CsCrO3F (Cc)
functional: DD-r2SCANH with spin-orbit coupling
E_g^dir − E_g (DD-r2SCANH): 0.00 eV

Sr2RhH5 (I4mm)
functional: DD-r2SCANH with spin-orbit coupling
E_g^dir − E_g (DD-r2SCANH): 0.12 eV

Rb2KInF6 (Fm-3m)
functional: DD-r2SCANH with spin-orbit coupling
E_g^dir − E_g (DD-r2SCANH): 0.30 eV

La3NS3 (Pnma)
functional: DD-r2SCANH with spin-orbit coupling
E_g^dir − E_g (DD-r2SCANH): 0.04 eV

SrAlF5 (P212121)
functional: DD-r2SCANH with spin-orbit coupling
E_g^dir − E_g (DD-r2SCANH): 0.00 eV

RbMgCuC4 (I-4m2)
functional: DD-r2SCANH with spin-orbit coupling
E_g^dir − E_g (DD-r2SCANH): 0.06 eV

Rb2NaRhF6 (Fm-3m)
functional: DD-r2SCANH with spin-orbit coupling
E_g^dir − E_g (DD-r2SCANH): 0.00 eV

LiLu3O5 (C2)
functional: DD-r2SCANH with spin-orbit coupling
E_g^dir − E_g (DD-r2SCANH): 0.00 eV

BaZnPH (P4/nmm)
functional: DD-r2SCANH with spin-orbit coupling
E_g^dir − E_g (DD-r2SCANH): 0.01 eV

PbTi3O7 (P21/m)
functional: DD-r2SCANH with spin-orbit coupling
E_g^dir − E_g (DD-r2SCANH): 0.36 eV

Th2SbON (I-4m2)
functional: DD-r2SCANH with spin-orbit coupling
E_g^dir − E_g (DD-r2SCANH): 0.00 eV

SrCaSiO4 (P21/c)
functional: DD-r2SCANH with spin-orbit coupling
E_g^dir − E_g (DD-r2SCANH): 0.00 eV